Simulation summary

Compound  Symmetry  Case  measured  Functional  Remark  Result
monoclinic La6Tl4AlGa  C2/m  -  -  PET-OMat-S (machine-learned potential)  -  bulk modulus 47 GPa
4H-SnS2  P63mc  -  SnS2 (CdI2 type (C6), P-3m1): smallest direct gap 2.88 eV (direct transition, optical absorption)  HSE06+D3(BJ)  -  calculated smallest direct gap 2.412 eV
tetragonal LuPd2Ag  P4/mmm  -  -  HISS  -  single-crystal elastic constant C13 96.13 GPa; single-crystal elastic constant C33 184.8 GPa; single-crystal elastic constant C44 51.57 GPa; VRH Poisson's ratio 0.323; v_L (polycrystal) 3.973 km s⁻¹; v_t (polycrystal) 2.030 km s⁻¹
orthorhombic Ga4AlP4As  Imm2  -  -  MACE-MPA-0 (machine-learned potential)  without LO-TO splitting  highest optical phonon frequency at Γ 423 cm-1
hexagonal MgZn2S3  P6_3mc  on the lattice of CdZn2S3  -  r2SCAN  -  mean distance to the closest neighbouring atom 2.384 Å; Mg-site bond length averaged over the 4 nearest neighbours 2.448 Å
tetragonal LaYV2O8  I-4  -  -  PBEsol  -  electron effective mass 1.99 mₑ
La2Zn2PSbO2  P4mm  -  -  HSE06  -  calculated bandgap 0.9 eV
monoclinic Nb3VO10  Pm  -  -  r2SCAN+D3(BJ)  -  ρ 4.744 g cm⁻³; mean distance to the closest neighbouring atom 1.795 Å; a-axis length 6.534 Å; b-axis lattice constant 3.737 Å; unit cell dimension c 7.023 Å; conventional unit cell angle β 91.62 deg
monoclinic Sr2As2O2Te3  C2/m  -  -  PBEsol+D3(BJ)  -  calculated bandgap 0.5 eV
monoclinic YScAl2N4  C2/m  +1.5% biaxial strain in the (001) plane  -  PET-OMat-S+D3(BJ) (machine-learned potential)  -  strain-induced change in total energy 4.374 meV/atom; avg. in-plane stress (+ = tension) 4.441 GPa
orthorhombic Tl2ICl  Amm2  +1% biaxial strain in the (001) plane, other dimensions held  -  LDA  -  calculated bandgap 1.3 eV
monoclinic Ba4O3F2  C2/m  -  -  HSE06  -  calculated smallest direct gap 4.489 eV